{"compound": "Al", "space_group": "Fm-3m", "method": "PBEsol, quasi-harmonic to first order", "direction-averaged linear CTE at 300 K from PBEsol [10⁻⁶/K]": 20.4, "average Grüneisen parameter at 300 K (PBEsol)": 2.06, "expt.": "linear thermal expansion coefficient = 25 10⁻⁶/K, Grüneisen parameter = 2.17 (298 K, from thermal expansion data)"}